half-monolayer (2×1) phase of O in triply coordinated sites on W(110), surface W atom (bonded to 2 O and 10 W, and to Cl of the adsorbate; 1.1 Å below the adsorbate-free surface's top heavy atom) beside reacted HfCl4 (split into Cl3Hf (on O and W) and Cl (on W)), adsorbed at a surface density of 0.88 × 10¹⁴ per cm²; RPBE ΔSCF on r²SCAN+rVV10 geometries (remark: its lab check passed, but had no case like this; other products may be lower); BE(W 4f7/2) relative to the Fermi edge with single-line experimental calibration 31.94 eV; tungsten 4f7/2 core-electron binding energy shift (ΔCEBE) from the same level in the substrate 0.55 eV